Within RPBE-D3//r2SCAN+rVV10, SiH(NMe2)3 adsorbed on amorphous Si3N4 with 4.3 NH2 and 4.3 NH per nm² (coverage 0.86 per nm², intact) (remark: not checked against measurements; one small patch, and a learned potential made the glass; the surface is metastable, as it has a lower form) is found to have an adsorption energy (negative if bound) of -0.82 eV.
Within r2SCAN+rVV10//rev-vdW-DF2, Ru(dmbd)(CO)3 adsorbed on Ru(0001) precovered with 0.6 dmbd per nm² (1.59 nm² cell, dmbd: 2,3-dimethylbutadiene) (remark: the same calculation in rev-vdW-DF2 missed its lab check on clean surfaces; a ligand is bound by another atom than usual) is found to have an adsorption energy E_ads (negative = bound) of -4.31 eV.
CH₂ bound to hydroxylated monoclinic ZrO₂(1̄11), areal density of bridging OH 4.5/nm² (0.75 intact molecules per nm²) was studied in RPBE-D3//r2SCAN+rVV10 (remark: not checked against measurements), where its adsorption energy (negative if bound) equals -2.59 eV.
RuCp2 adsorbed on amorphous SiO2 with 4.1 OH per nm² (0.69 intact molecules per nm²) was studied in RPA+rSE@PBEsol//r2SCAN+rVV10 (remark: not checked against measurements; one small patch, and a learned potential made the glass; the surface is metastable, as it has a lower form), where its adsorption energy (negative if bound) equals -0.93 eV.
Within HSE06-D3//r2SCAN+rVV10, Cl2 adsorbed on hydroxylated bixbyite Y2O3(111), with 3.1 bridging OH per nm² (coverage 0.52 per nm², intact) (remark: not checked against measurements; partly dissociated, with a bond stretched by over 18%) is found to have an adsorption energy (negative if bound) of -1.22 eV.
Within optB88-vdW//rev-vdW-DF2, the CH₂CCO adsorbate on Rh(111) (remark: the same calculation in rev-vdW-DF2 missed its lab check) is found to have an adsorption energy E_ads (negative = bound) of -2.99 eV and a formation energy relative to CH₄(g), H₂O(g) and H₂(g) of 3.45 eV.
Within RPA+rSE@PBEsol//r2SCAN+rVV10, HNMe2 adsorbed on Si(100)-(2×1), with one OH and one H on each dimer, and every OH on the same side of the row (0.85 intact molecules per nm²) (remark: not checked against measurements) is found to have an adsorption energy (negative if bound) of -0.84 eV.
atomic Cl adsorbed on Ir(111) precovered with 6.8 Cl per nm² (1.03 nm² cell) was studied in optB88-vdW//rev-vdW-DF2 (remark: the same calculation in rev-vdW-DF2 missed its lab check on clean surfaces), where its adsorption energy E_ads (negative = bound) equals -2.94 eV and its change in E_ads with respect to the pristine surface (positive = less strongly bound) equals 0.18 eV.
Ru(EtCp)2 adsorbed on a free monolayer of WSe2 (0.66 intact molecules per nm²) was studied in HSE06-D3//r2SCAN+rVV10 (remark: not checked against measurements), where its adsorption energy (negative if bound) equals -1.07 eV.
AlH₂F on the Al-terminated (110) surface of Al₃Ti was studied in RPBE//rev-vdW-DF2 (remark: the same calculation in rev-vdW-DF2 missed its lab check), where its adsorption energy E_ads (negative = bound) equals -1.39 eV and its formation energy w.r.t. Al(s) + HF(g) + H₂(g) equals -1.81 eV.
Within RPBE-D3//r2SCAN+rVV10, MoF₆ on hydroxylated monoclinic HfO₂(1̄11) with 2.3 terminal and 2.3 bridging OH per nm² (0.76 intact molecules per nm²) (remark: not checked against measurements; partly dissociated, with a bond stretched by over 18%) is found to have an adsorption energy (negative if bound) of -1.39 eV.
H₂O/Cu(111), clean surface (1.14 intact molecules per nm²) was studied in RPA@PBEsol//r2SCAN+rVV10 (remark: this method missed its lab check), where its adsorption energy (negative if bound) equals -0.19 eV.
Within RPA@PBEsol//r2SCAN+rVV10, NH₃/(2×1)-O/W(110) with half a monolayer of threefold-site O (0.88 intact molecules per nm²) (remark: not checked against measurements) is found to have an adsorption energy (negative if bound) of -1.09 eV.
aniline adsorbed on fluorinated α-Al2O3(0001), with 15.3 bridging F per nm² (0.73 intact molecules per nm²) was studied in r2SCAN+rVV10 (remark: not checked against measurements), where its adsorption energy (negative if bound) equals -0.51 eV.
Within r2SCAN+rVV10, NH3 adsorbed on AlN(0001), with NH2 on three in four of the top Al atoms and NH3 on the rest (1.00 intact molecules per nm²) (remark: not checked against measurements; the slab has an unscreened polarization field) is found to have an adsorption energy (negative if bound) of -0.26 eV.
MoCl₅ adsorbed on the Mo(110) surface precovered with 5.3 × 10^14 Cl atoms/cm² (in-plane cell area 1.12 nm²) was studied in rev-vdW-DF2 (remark: this method missed its lab check on clean surfaces; the layer rearranges into a higher form than its reference, and a lower one may exist; it may split as it lands), where its adsorption energy E_ads (negative = bound) equals -4.60 eV.